DFT results

compound & space group & case & functional & vacuum work function [eV] & lab value \\
\hline
α-ThSi2-type LaSi2 & I41/amd & (100) surface, 4.3 Å film & DFT-LDA & 3.2 & - \\
Ag & R-3m & (0001) surface, 21.8 Å film & rev-vdW-DF2 & 4.7 & Ag (phase not stated): work function 4.1 eV (adjusted value, contact potential) \\
hafnium tin selenide HfSnSe$_4$ & - & isolated sheet & GGA-PBEsol & 5.9 & - \\
TiSeTe & R3m & isolated sheet, 5 layers & DFT-LDA & 5.5 & - \\
CSi$_7$ (010) surface & Cm & 5.4 Å film & r2SCAN meta-GGA & 5.1 & - \\
hafnium molybdenum nitride HfMoN$_2$ & P-6m2 & (11-20) facet, 8.9 Å film & r2SCAN meta-GGA & 3.9 & - \\
LiRuGa2 & Fm-3m & (110) surface, 10.7 Å film & GGA-PBE & 4.2 & - \\
dicopper antimonide (Cu$_2$Sb) & - & film with its surfaces parallel to the (001) planes, about 12 Å thick & GGA-PBE & 4.6 & - \\
Au4Al & R-3m & (10-11) surface, 7.7 Å film & GGA-PBEsol & 4.9 & - \\
cobalt nickel silicide CoNiSi$_4$ & C2/m & (001) facet, 12.9 Å film & GGA-PBEsol & 5.1 & - \\
magnesium iron fluoride MgFeF$_4$ & - & film with its surfaces parallel to the (100) planes, about 10 Å thick ({110} on the underlying tetragonal axes) & revPBE & 5.0 & - \\
Pt2Si3 & P63/mmc & (0001) surface, 6.1 Å film & rSCAN & 4.4 & - \\
NaCl-type scandium monoselenide (001) surface & - & 10.8 Å film & r2SCAN meta-GGA & 3.2 & - \\
titanium tin selenide TiSn$_2$Se$_6$ & - & In incorporated on the Sn sublattice (InSn) in a sheet, 1 in 6 & GGA-PBE & 5.9 & - \\
ordered Sn$_{0.75}$Si$_{0.25}$S$_2$ & - & Bi incorporated on the Sn sublattice (BiSn) (site 2 of 2) in a sheet, 1 in 6 & r2SCAN+D3(BJ) & 6.4 & - \\
face-centered cubic palladium (001) surface & - & 5.9 Å film & GGA-PBE & 5.1 & Pd (Fm-3m): work function 5.12 eV (given as minus the chemical potential of the bulk metal) \\
AuCu3-type ScIn3 & Pm-3m & (111) surface, 7.7 Å film & GGA-PBEsol & 4.1 & - \\
face-centered cubic rhodium (001) surface & - & 5.7 Å film & WC & 5.1 & Rh (fcc, Fm-3m): work function 4.8 eV (photoelectric) \\
MgO & - & (001) film, about 10 Å thick, with Cu for the outermost Mg & GGA-PBEsol & 5.4 & - \\
L12 Pt$_3$Mn (111) surface & Pm-3m & 6.8 Å film & r2SCAN meta-GGA & 5.2 & - \\
platinum nickel germanide PtNiGe$_2$ & Pmn2$_1$ & (100) facet, 3.6 Å film & optB86b-vdW & 5.1 & - \\
molybdenum mononitride (MoN) & P6$_3$/mmc & (10-10) facet, 7.4 Å film & GGA-PBE & 4.4 & MoN (phase not stated): work function 5.33 eV (capacitor top electrode material) \\
L12 TaCo$_3$ (111) surface & Pm-3m & 4.1 Å film & GGA-PBEsol & 4.9 & - \\
niobium rhenium silicide NbReSi & P-62m & (10-10) facet, 6.0 Å film & GGA-PBE & 4.4 & - \\